Computed values

| Compound | Case | Theory | Remark | ¹⁷O quadrupolar coupling constant C_Q [MHz] | Quadrupolar asymmetry |
|---|---|---|---|---|---|
| a-InGaZnO4 (cooling rate 3 K/ps) | O atom (bonded to 2 In, 1 Ga and 1 Zn; 3.94 Å from the defect) at an O vacancy holding one H (charge +1; as H on metal; the missing O was bonded to 2 Ga and 1 Zn; nearest metals Ga at 1.8 Å, Ga at 2.0 Å, Zn at 2.7 Å, Zn at 2.9 Å and Zn at 3.2 Å) | r2SCAN meta-GGA | such values missed their lab check; a learned potential made the glass; the sign means little, as η is near 1 | 2.42 | 0.97 |